DFT results

With r2SCAN, we obtain for beta-cristobalite SiO2 (#122) (+1.5% biaxial strain in the (110) plane) a strain-induced change in total energy of 1.872 meV per atom and a mean in-plane stress (negative in compression) of 1.321 GPa.
With r2SCAN, we obtain for Rb2LiIrBr6 (#164) (+1.2% biaxial strain in the (11-20) plane) a strain-induced change in total energy of 0.720 meV per atom and a mean in-plane stress (negative in compression) of 0.306 GPa.
Calculations on WGe2 (#139) (+2% biaxial strain in the (001) plane) with SevenNet-l3i5 (machine-learned potential) yield a strain-induced change in total energy of 12.30 meV per atom and a mean in-plane stress (negative in compression) of 6.165 GPa.
Calculations on sinoite (Si2N2O) (+0.8% biaxial strain in the (100) plane) with PBEsol yield a strain-induced change in total energy of 1.329 meV per atom and a mean in-plane stress (negative in compression) of 2.229 GPa.
With r2SCAN, we obtain for ZnHgS2 (#31) (+1.5% biaxial strain in the (001) plane) a strain-induced change in total energy of 3.459 meV per atom and a mean in-plane stress (negative in compression) of 1.617 GPa.
Calculations on rocksalt LiF (+1.6% biaxial strain in the (110) plane, other dimensions held) with PBEsol yield a strain-induced change in total energy of 1.382 meV per atom and a mean in-plane stress (negative in compression) of 2.779 GPa.
With PBEsol, we obtain for CuAu-ordered CuInS2 (#115) (-1% biaxial strain in the (001) plane) a strain-induced change in total energy of 1.020 meV per atom and a mean in-plane stress (negative in compression) of -0.800 GPa.
Calculations on Li2Tl2STe3 (#5) (+0.5% biaxial strain in the (001) plane) with PBEsol yield a strain-induced change in total energy of 0.180 meV per atom and a mean in-plane stress (negative in compression) of 0.189 GPa.
With r2SCAN, we obtain for Mg2ZnN2 (I4/mmm) (-3.6% biaxial strain in the (100) plane) a strain-induced change in total energy of 38.05 meV per atom and a mean in-plane stress (negative in compression) of -15.05 GPa.
Calculations on Cu2Ga2STe3 (C2) (+1.8% shear strain between [100] and [010]) with r2SCAN+SOC yield a strain-induced change in total energy of 1.055 meV per atom and a shearing stress of 0.754 GPa.
With PBEsol, we obtain for GaAl3N4 (#115) (-1.2% biaxial strain in the (001) plane) a strain-induced change in total energy of 2.691 meV per atom and a mean in-plane stress (negative in compression) of -3.347 GPa.
Calculations on Li2MgHgF6 (#146) (+3% uniaxial strain along [0001]) with PBEsol yield a strain-induced change in total energy of 1.756 meV per atom and a uniaxial stress (+ tensile, − compressive) of 1.645 GPa.
With SOGGA, we obtain for Hg2GeSiAs4 (I-4) (+1% uniaxial strain along [001]) a strain-induced change in total energy of 0.352 meV per atom and a uniaxial stress (+ tensile, − compressive) of 0.492 GPa.
With LDA, we obtain for BeZnTe2 (R3m) (+4.5% biaxial strain in the (0001) plane, other dimensions held) a strain-induced change in total energy of 39.17 meV per atom and a mean in-plane stress (negative in compression) of 5.269 GPa.
Calculations on Ca2In2S5 (#164) (+1.6% biaxial strain in the (0001) plane) with LDA yield a strain-induced change in total energy of 3.198 meV per atom and a mean in-plane stress (negative in compression) of 1.457 GPa.
With PBEsol, we obtain for zincblende BN (+1% biaxial strain in the (111) plane, other dimensions held) a strain-induced change in total energy of 3.741 meV per atom and a mean in-plane stress (negative in compression) of 10.25 GPa.